First-principles data

DFT-PBEsol run on LiGeBiS3 in P3m1 (remark: doubtful) finished: static dielectric constant = 95.1
PET-OMat-S (machine-learned potential) run on AlMoIrRh in Pmmm finished: volume = 14.7 Å³ per atom
r²SCAN+rVV10 run on Pb3GeSe4 in R-3m finished: formation energy = -0.38 eV per atom
DFT-r2SCAN run on LuCuO3 in Pbcm finished: electron effective mass = 2.86 electron masses